Simulation summary

monoclinic Pd₂NiPtSi₂ (space group #11), 2/2 superlattice by DFT-r2SCAN => density of states within about 0.4 eV of the Fermi level 0.192 states/eV per atom